According to r2SCAN, at 300 K with vibrations, CrN₂ in P6₃/mmc has a volume at 300 K with vibrations by r2SCAN of 7.86 Å³ per atom.